Simulation summary

Calculations on trigonal Pd2BiTe3 (space group P-3m1, trigonal) with PET-OMat-S (machine-learned potential) yield an enthalpy of formation of -0.34 eV/atom.
Calculations on trigonal HfNbSe2Te2 (space group P3m1, trigonal) with PET-MAD-S 1.6 (machine-learned potential) (remark: doubtful: it includes the strain energy of another functional's geometry) yield an enthalpy of formation of -0.98 eV/atom.
With PBEsol, we obtain for monoclinic In3Al2Ga2N2As5 (space group Cm, monoclinic) an enthalpy of formation of -0.24 eV/atom.
Calculations on tetragonal HfIr2NiGe2 (space group P-4m2, tetragonal) with MS1 (remark: doubtful: it includes the strain energy of another functional's geometry) yield an enthalpy of formation of -0.31 eV/atom.
With r²SCAN+rVV10, we obtain for NiCuAl4 (space group C2/m) an enthalpy of formation of -0.20 eV/atom.
With r²SCAN, we obtain for rhombohedral VZrCN (space group R3m, rhombohedral) an enthalpy of formation of -1.14 eV/atom.
Calculations on post-aragonite calcium carbonate with HSE06 yield an enthalpy of formation of -2.21 eV/atom. In experiments on CaCO3 (R-3c), the formation enthalpy is -288.4 kcal/mol (298 K).
Calculations on monoclinic Zr4CoSi4 (space group C2/m, monoclinic) with PET-OMat-S (machine-learned potential) yield an enthalpy of formation of -0.91 eV/atom.
Calculations on tetragonal TiCr5Ga2 (space group P-4m2, tetragonal) with HSE06 (remark: doubtful: it includes the strain energy of another functional's geometry) yield an enthalpy of formation of 0.63 eV/atom.
Calculations on tetragonal CsLaSn2O6 (space group P4/mmm, tetragonal) with r²SCAN yield an enthalpy of formation of -2.33 eV/atom.
Calculations on hexagonal Ta2WN3 (space group P-6, hexagonal) with PET-OMat-S (machine-learned potential) yield an enthalpy of formation of -0.82 eV/atom.
Calculations on orthorhombic AlW3 (space group Immm, orthorhombic) with RPA@r²SCAN yield an enthalpy of formation of 0.06 eV/atom.
Calculations on tetragonal CoCu3Ni4 (space group P4/mmm, tetragonal) with PBEsol yield an enthalpy of formation of 0.03 eV/atom.
Calculations on orthorhombic LaAgZn2Si (space group Imm2, orthorhombic) with r²SCAN yield an enthalpy of formation of -0.45 eV/atom.
Calculations on TiCo7 (space group Fm-3m) with TPSS (remark: doubtful: it includes the strain energy of another functional's geometry) yield an enthalpy of formation of -0.07 eV/atom.
With SevenNet-0 (machine-learned potential), we obtain for trigonal Be4CdTe5 (space group P3m1, trigonal) an enthalpy of formation of -0.36 eV/atom.